DFT results

r2SCAN meta-GGA run on C occupying one Si site near the interface between (11-20)-oriented 4H-SiC and its SiO2 overlayer, 2.3 Å into the 4H-SiC from interface 1, at a site bonded to 4 C (remark: one site in one model; the same calculation in HSE06 missed its lab check) finished: U_eff (q = 0) = 3.80 eV